Calculated properties

Task: estimate the r2SCAN+rVV10 result for w-GaN:La with La at 16.7% of cation sites ((0001) film, equibiaxial strain -1%, one SQS realization, cell contents Ga40La8N48) (remark: this method missed its lab check).
Answer: ε∞ (E ⊥ c) 6.15 and ion-clamped dielectric constant parallel to c 6.32

Task: estimate the DFT (r2SCAN) result for wurtzite Al0.67Sc0.33N co-doped with Mg (4.17% of cation sites) and Si (4.17% of cation sites) (cell and ions relaxed to zero stress, single Al28Sc16Si2Mg2N48 SQS cell) (remark: the same calculation in r2SCAN+rVV10 missed its lab check).
Answer: ε∞ (E ⊥ c) 4.95 and ion-clamped dielectric constant parallel to c 5.19

Q: What does r2SCAN+rVV10 give for vacancy-compensated Ca-doped wurtzite Al0.75Sc0.25N (Ca on 18.8% of cation sites, vacancies on 6.25% of N sites) (cell and ions relaxed to zero stress, single Al27Sc12Ca9N45 SQS cell) (remark: this method missed its lab check)?
A: The ε∞ (E ⊥ c) is 5.15 and the ion-clamped dielectric constant parallel to c is 5.63.

Q: What does hybrid DFT (HSE06) give for wurtzite AlN co-doped with Mg (12.5% of cation sites) and W (4.17% of cation sites) (cell and ions relaxed to zero stress, single Al40Mg6W2N48 SQS cell) (remark: the same calculation in r2SCAN+rVV10 missed its lab check)?
A: The ε∞ (E ⊥ c) is 4.37 and the ion-clamped dielectric constant parallel to c is 4.67.

Q: What does DFT (r2SCAN) give for wurtzite GaN co-doped with Be (8.33% of cation sites) and Zr (8.33% of cation sites) (cell and ions relaxed to zero stress, single Ga40Be4Zr4N48 SQS cell) (remark: the same calculation in r2SCAN+rVV10 missed its lab check)?
A: The ε∞ (E ⊥ c) is 5.63 and the ion-clamped dielectric constant parallel to c is 5.83.

Task: estimate the DFT-PBEsol result for w-GaN:Gd with Gd at 8.33% of cation sites ((0001) film, equibiaxial strain -2%, one SQS realization, cell contents Ga44Gd4N48) (remark: the same calculation in r2SCAN+rVV10 missed its lab check).
Answer: ε∞ (E ⊥ c) 6.01 and ion-clamped dielectric constant parallel to c 6.32

Task: estimate the hybrid DFT (HSE06) result for wurtzite Al0.67Sc0.33N with Si on 6.25% of the cation sites and compensating vacancies on 2.08% of the cation sites (stress-free, one quasi-random Al28Sc16Si3N48 cell) (remark: the same calculation in r2SCAN+rVV10 missed its lab check).
Answer: ε∞ (E ⊥ c) 4.74 and ion-clamped dielectric constant parallel to c 4.94

Task: estimate the DFT (r2SCAN) result for wurtzite AlN co-doped with Zn (16.7% of cation sites) and Hf (16.7% of cation sites) ((0001) film, equibiaxial strain -2%, one SQS realization, cell contents Al32Zn8Hf8N48) (remark: the same calculation in r2SCAN+rVV10 missed its lab check).
Answer: ε∞ (E ⊥ c) 5.03 and ion-clamped dielectric constant parallel to c 5.26